First-principles data

formula, case, theory, remark, result
"SnSSe/ZrSe2 heterobilayer (top/bottom) in AbC/CaB stacking, upper layer Se-Sn-S bottom to top", "stacking notation starts at the bottom, capitals mark anions, common in-plane lattice imposed on the layers", HSE06-D3(BJ) on r2SCAN+rVV10 geometries, "not checked against measurements; sensitive to the layer spacing, which this method didn't relax", stacking energy relative to AbC AbC 133.98 meV per unit cell
"ZrSSe(S-Zr-Se)/HfSe2 in AbC BcA stacking, ZrSSe on top and its atoms listed from the bottom", "stacking notation starts at the bottom, capitals mark anions, common in-plane lattice imposed on the layers", optB86b-vdW, not checked against measurements; sensitive to the choice of valence shells, stacking energy relative to AbC AbC 29.64 meV per unit cell; interlayer distance between facing atomic planes 3.132 Å
bilayer of BiTeCl (Cl-Bi-Te from the bottom) on BiTeCl (Te-Bi-Cl from the bottom) midway between AbC AbC and AbC BcA stacking, "anion positions in capital letters, lowest atomic plane first", r2SCAN+rVV10, not checked against measurements, stacking energy relative to AbC AbC 17.19 meV per unit cell; interlayer distance between facing atomic planes 2.890 Å
parallel-stacked MgCl2 on top of ZrS2 with AbC CaB stacking, "stacking notation starts at the bottom, capitals mark anions, common in-plane lattice imposed on the layers", rev-vdW-DF2, not checked against measurements, stacking energy relative to AbC AbC 56.40 meV per unit cell; interlayer distance between facing atomic planes 3.579 Å; potential step (top vacuum minus bottom vacuum) 119.3 mV
"SnSSe(Se-Sn-S)/HfSe2 in AbC BcA stacking, SnSSe on top and its atoms listed from the bottom", "stacking notation starts at the bottom, capitals mark anions, common in-plane lattice imposed on the layers", HSE06-D3(BJ) on r2SCAN+rVV10 geometries, "not checked against measurements; sensitive to the layer spacing, which this method didn't relax", stacking energy relative to AbC AbC 21.64 meV per unit cell
a bilayer of ZrSSe (Se-Zr-S from the bottom) on PtSe2 in AbC BcA stacking, "sites lettered from the bottom, anions in capitals, strained to a common lattice", HSE06-D3(BJ) on r2SCAN+rVV10 geometries, "not checked against measurements; sensitive to the layer spacing, which this method didn't relax", stacking energy relative to AbC AbC 48.59 meV per unit cell
"HfSSe/HfS2 heterobilayer (top/bottom) in AbC/CaB stacking, upper layer Se-Hf-S bottom to top", "stacking notation starts at the bottom, capitals mark anions, common in-plane lattice imposed on the layers", HSE06-D3(BJ) on r2SCAN+rVV10 geometries, "not checked against measurements; sensitive to the layer spacing, which this method didn't relax", stacking energy relative to AbC AbC 120.87 meV per unit cell
a parallel bilayer of CdI2-type ZnBr2 on ZrS2 with its upper layer shifted 5/12 of the cell's long diagonal from AbC CaB stacking, "sites lettered from the bottom, anions in capitals, strained to a common lattice, AbC AbC is at 1/3", r2SCAN+rVV10, not checked against measurements, stacking energy relative to AbC AbC 7.96 meV per unit cell; interlayer distance between facing atomic planes 3.208 Å; potential step (top vacuum minus bottom vacuum) 86.9 mV